DFT results

crystal  symmetry  case  theory  largest shift of a host atom [Å]
AlInO3  R3c, #161  neutral O self-interstitial (O_i), 40-atom supercell  PBE  0.500